Simulation summary

| crystal | space group | case | theory | unit-cell parameter a [Å] | ρ [g/cc] | mean nearest-neighbour distance [Å] | minimum Pd–neighbor distance d_min [Å] | measured |
|---|---|---|---|---|---|---|---|---|
| cubic Pd1 Te2 | Pa-3, #205 | external pressure of 1 GPa | PBEsol | 6.552 | 8.539 | 2.706 | 2.706 | Pd1 Te2 (Cd(OH)2 (C6) type, P-3m1) at ambient pressure: density = 8.33 g/cm³ (single crystal, pycnometry) |